S1 Ta1 Te1 (space group R3m, #160), 2D form, N = 3 layers by LDA (VWN) -> density of states within about 0.2 eV of the Fermi level 0.748 states/eV per atom
B1 Ba2 Cl17 Zr6 (space group I4/m, #87) by TPSS -> calculated widest gap near the Fermi level 1.345 eV, calculated gap between filled and empty levels 1.128 eV
ordered In0.2Al0.8P (space group Cm, #8) by GFN1-xTB (tight binding) -> volume 22.5 Å³ per atom
ordered W0.5Mo0.5S2, neutral Mo-on-W antisite defect in a sheet, simulation box of 36 atoms by DFT (PBE) -> ionization potential 5.86 eV
ordered Hf0.5Ti0.5SSe (space group P2/m, #10) by PBE+D3(BJ) (remark: doubtful) -> density of states within about 0.4 eV of the Fermi level 0.184 states/eV per atom
strontium nitride iodide(11-20) slab (space group R-3m, #166), 7.9 Å thick by DFT (PBEsol) -> mean distance to the nearest neighbour 2.640 Å, distance between the film's outermost nuclei 6.951 Å, shortest distance between two atoms 2.372 Å
Ge3 Pd3 Pt1 Si1 Zr4 (space group Pm, #6) by DFT (PBE) -> energy of formation -0.97 eV per atom
As2 Ga5 N2 Sb1 (space group P1, #1) by optB88-vdW (remark: doubtful) -> density of states within about 0.4 eV of the Fermi level 0.014 states/eV per atom
Na2 O1 Sb2 Ti2 (space group I4/mmm, #139), neutral Na-on-Ti antisite defect, simulation box of 35 atoms by DFT (LDA) -> density of states within about 0.4 eV of the Fermi level 0.411 states/eV per atom
A15 Ti3Ir, neutral Ti-on-Ir antisite defect, 32-atom supercell, Ti-rich conditions by rev-vdW-DF2 (remark: doubtful: it includes the strain energy of another functional's geometry) -> defect formation energy 0.59 eV
beta-silicon nitride, substitutional C on the N site (site 1 of 2), substituted fraction x = 1/16 by PBE+D3(BJ) (remark: doubtful) -> net spin moment of the cell 1 μB
BiSbSeTe2 (space group R3m), sheet, 1 layer by PBE+D3(BJ) -> energy of formation -0.15 eV per atom